a-InGaZnO4 cooled at a rate of 270 × 10¹² K/s, O atom (of those within 4 Å) whose 1s level changes most at an O vacancy (charge +2) | HSE06 ΔSCF on r2SCAN geometries (remark: not checked against measurements; a learned potential made the glass; some sites aren't minima in HSE06; some sites include a lasting rearrangement of the glass) | 1-standard-deviation spread of the O 1s XPS chemical shift over 32 sites 0.59 eV